the gas-phase dissociation (CF3)2CHOH → CF3CH(CF2)OH + F (parent molecule: hexafluoroisopropanol) was studied in PBE0-D3(BJ)//ωB97X-D3(BJ) (remark: not checked against measurements), where its bond dissociation energy at 0 K equals 5.16 eV.